With SOGGA, we obtain for rhombohedral SnZrCl6 (space group #148) (uniaxial strain ε = +0.8% along [0001]) a lowest optical phonon at the zone centre (negative if imaginary) of 52.61 cm⁻¹.
Calculations on tetragonal NaAuZn2Sn (space group #107) (lattice parameters set to SrAuZn2Sn values) with DFT-r2SCAN yield a lowest optical phonon at the zone centre (negative if imaginary) of 22.53 cm⁻¹.
With rVV10, we obtain for tetragonal ordered HfSi0.75Ge0.25S (space group #121) a lowest optical phonon at the zone centre (negative if imaginary) of 95.39 cm⁻¹.
Calculations on tetragonal LiZnPSe4 (space group #82) with MACE-MPA-0 (machine-learned potential) yield a lowest optical phonon at the zone centre (negative if imaginary) of 38.28 cm⁻¹.
Calculations on rhombohedral Mn5Si (space group #155) with HISS (remark: doubtful) yield a lowest optical phonon at the zone centre (negative if imaginary) of 97.93 cm⁻¹.
With PET-MAD-S 1.6 (machine-learned potential), we obtain for orthorhombic Nb3MoRu2 (space group #65) a lowest optical phonon at the zone centre (negative if imaginary) of 113.0 cm⁻¹.
Calculations on rhombohedral V2IrC (space group #160) with DFT-r2SCAN yield a lowest optical phonon at the zone centre (negative if imaginary) of 119.9 cm⁻¹.
With PET-OMat-S (machine-learned potential), we obtain for tetragonal Zr5Co (space group #123) (lattice parameters set to Ti5Co values) a lowest optical phonon at the zone centre (negative if imaginary) of 86.55 cm⁻¹.
Calculations on orthorhombic KTiF5 (space group #71) with DFT-r2SCAN yield a lowest optical phonon at the zone centre (negative if imaginary) of 18.73 cm⁻¹, a mean electronic relative permittivity of 2.023 and a long-wavelength refractive index (mean over directions) of 1.422.
With r2SCAN+D3(BJ), we obtain for β-Al2TiO5 (space group Cmcm) a lowest optical phonon at the zone centre (negative if imaginary) of 171.5 cm⁻¹, a mean electronic relative permittivity of 3.847 and a long-wavelength refractive index (mean over directions) of 1.961. As measured, it has a refractive index of 2.025 (at 589 nm, least principal value).
With PET-OMat-S (machine-learned potential), we obtain for Ir2CuGa (space group Fm-3m) (on the lattice of Ir2CuAl) a lowest optical phonon at the zone centre (negative if imaginary) of 118.6 cm⁻¹.
With DFT-HSE06, we obtain for orthorhombic BeHgCdTe3 (space group #44) (lattice parameters set to BeHgZnTe3 values) a lowest optical phonon at the zone centre (negative if imaginary) of 20.95 cm⁻¹.